Computed values

crystal	space group	system	method	remark	result
adlayer of acac on Ru(10-15)	-	1.35 nm² cell, acac: acetylacetonate	rev-vdW-DF2	-	work function at a coverage of 3.0 per nm² 3.30 eV; mean net charge per adsorbate from Bader analysis, coverage 3.0 per nm² -0.75 e; work function at a coverage of 4.4 per nm² 3.58 eV; mean net charge per adsorbate from Bader analysis, coverage 4.4 per nm² -0.61 e
amorphous SiO2 with 4.1 OH per nm²	-	reaction [C2H3O2]* + RuCp2 → C5H5* + [C2H3O2]Ru(C5H5) (RuCp2 = bis(cyclopentadienyl)ruthenium) at a full inhibitor layer of acetic acid (bound by AcOH + OH* → C2H3O2* + H2O; 3.4 per nm²), less one molecule per cell,, 1.45 nm² cell	optB88-vdW//r²SCAN+rVV10	not checked against measurements; one patch of a glass that a learned potential made; the slab has a lower form	final-state energy with products adsorbed, relative to reactants at infinite separation 0.91 eV; reaction energy from the separated reactants to the separated products 2.66 eV
Si0.5Ge0.5(100)-(2×1), with one Cl on each dimer atom	-	recoil ejection of Cl from the surface, kick 25° from the outward normal at a random open azimuth to the Cl atom, which has 1 Cl-Ge bond to the surface and is outermost, 1.22 nm² cell at 0 K, one trajectory after a recoil of 4.577 eV	r²SCAN molecular dynamics	-	force on chlorine directed back towards the surface at 12.35 fs 2.37 eV/Å; force on chlorine directed back towards the surface at 27.36 fs 2.01 eV/Å; force on chlorine directed back towards the surface at 45.75 fs 1.36 eV/Å; force on chlorine directed back towards the surface at 72.04 fs 0.46 eV/Å; force on chlorine directed back towards the surface at 102.73 fs 0.15 eV/Å; force on chlorine directed back towards the surface at 142.47 fs 0.08 eV/Å
Si(100)-(2×1), with one OH and one H on each dimer, and every OH on the same side of the row, then modified (OH replaced by Cl: 2.5 per nm²)	-	recoil ejection of Cl from the surface, kick along the outward normal to the Cl atom, which has 1 Cl-Si bond to the surface and lies 0.16 Å below the highest atom, 1.18 nm² cell at 0 K, one trajectory after a recoil of 5.048 eV	r²SCAN molecular dynamics	-	ΔE_pot(t = 10.3 fs) 0.92 eV; ΔE_pot(t = 22.3 fs) 2.07 eV; ΔE_pot(t = 35.8 fs) 2.98 eV; ΔE_pot(t = 55.3 fs) 3.78 eV; ΔE_pot(t = 77.8 fs) 4.08 eV
β-Si3N4	P63/m	Os on Si's site, net spin 2 μB at charge +2 and 1 μB at charge +1	HSE06	the spin is unsure; such values missed their lab check	photoluminescence linewidth at 0 K for recombination of a conduction-band electron with the defect in charge state +2 0.52 eV
pair of neutral C and Hf atoms in vacuum	-	spin-polarized (unrestricted), lowest state found	scalar-relativistic r²SCAN	-	expectation value of S² at a separation of 0.5 Å 2.01; expectation value of S² at a separation of 0.6 Å 1.00; expectation value of S² at a separation of 0.7 Å 2.01; expectation value of S² at a separation of 0.8 Å 2.00; expectation value of S² at a separation of 0.9 Å 2.00; expectation value of S² at a separation of 1 Å 2.00
InP(110)-supported Cu_6 cluster (bare support)	-	most stable structure located, not reacted with the substrate	PBEsol	the same calculation in r2SCAN+rVV10 missed its lab check; may include a change of the surface itself; an atom lies within the surface; rests on an intact structure that is metastable against reacting with the surface	ΔE per atom relative to bulk metal 0.80 eV; binding energy per atom relative to free atoms (positive = bound) 3.28 eV; E_frag (4 + 2 atoms, fragments adsorbed) 0.00 eV; E_frag (3 + 3 atoms, fragments adsorbed) 0.64 eV
uncovered TiN(100) compared with amorphous HfO2 having an OH density of 6.7 nm⁻²	-	initial uptake of MoO2Cl2 after the inhibitor acetylacetone (enol) (100 Pa; a layer with a one-molecule gap in each cell wherever it stays), precursor partial pressure 10 Pa	transition-state theory on r²SCAN+rVV10 (no better than guessing on published processes)	this method missed its lab check on sticking probabilities; first steps on ideal surfaces, not a film's selectivity; one patch of a glass that a learned potential made; this approach missed its lab check on selectivity; uptake on HfO2 is rough; uptake on TiN(100) is rough	log₁₀ of the uptake selectivity ratio, TiN(100) over HfO2, at 250 °C 0.0; log₁₀ of the uptake selectivity ratio, TiN(100) over HfO2, at 400 °C 0.1